Simulation summary

Compound, System, Theory, Remark, Maxwellian electron-impact ionization rate coefficient at T_e = 2 eV [m³/s], Maxwellian electron-impact ionization rate coefficient at T_e = 3 eV [m³/s], Maxwellian electron-impact ionization rate coefficient at T_e = 5 eV [m³/s], Maxwellian electron-impact ionization rate coefficient at T_e = 10 eV [m³/s]
gaseous AlCl(NEt2), name: chloro(diethylamido)aluminium, binary-encounter-Bethe (BEB) theory on Hartree-Fock orbitals with an ωB97M-V threshold, not checked against measurements, 6.9e-16, 4.5e-15, 2.7e-14, 1.3e-13